Calculations on a (100) slab of FeNiPt2 [I-4m2] (5.6 Å film) with DFT (PBEsol) (remark: doubtful) yield a spin polarisation near the Fermi level of -45.15 %.